DFT results

(110)-oriented zinc-blende beryllium telluride surface; DD-RSH-CAM, with the vacuum from r²SCAN; DD-RSH-CAM ionization potential of the most stable surface 5.78 eV; EA (DD-RSH-CAM) 2.87 eV
BaSnI4 (barium tin iodide) in C2/m, (100) surface plane; DD-RSH-CAM, with the vacuum from r²SCAN+rVV10; DD-RSH-CAM ionization potential of the most stable surface 6.59 eV; EA (DD-RSH-CAM) 3.35 eV
(010)-oriented ordered BeTe0.5Se0.5 surface in Pna21; DD-RSH-CAM, with the vacuum from r²SCAN; DD-RSH-CAM ionization potential of the most stable surface 6.03 eV; EA (DD-RSH-CAM) 2.28 eV
BeSnI4 in Cm, (001) surface; DD-RSH-CAM, with the vacuum from r²SCAN+rVV10; DD-RSH-CAM ionization potential of the most stable surface 5.83 eV; EA (DD-RSH-CAM) 2.78 eV